compound	symmetry	system	method	remark	highest phonon wavenumber at q = 0 (without LO–TO splitting) [cm^-1]
trigonal ordered In0.5Ga0.5As	P3m1	-	PBEsol	without LO-TO splitting	243
YSc2InP4	I4/mmm	-	PBEsol	without LO-TO splitting	334
rhombohedral ordered Sc0.5In0.5N	R-3m	-1% biaxial strain parallel to (10-10)	PBE	without LO-TO splitting	574
PbSi5N8	R-3m	+4.5% biaxial strain in the (0001) plane, other dimensions held	r2SCAN	without LO-TO splitting	788